Calculated properties

- tetragonal AlHg₂CuSe₄(102) slab (space group No. 82), outermost layer Se, subsurface CuHg₂AlSe₂, from the bulk band edges: r2SCAN+rVV10 CBM depth below vacuum 5.14 eV
- CaGa2As2O7 (space group R32), (10-14) surface, ending in O over Ga, O and O, from the bulk band edges: DFT-HSE06 CBM depth below vacuum 1.55 eV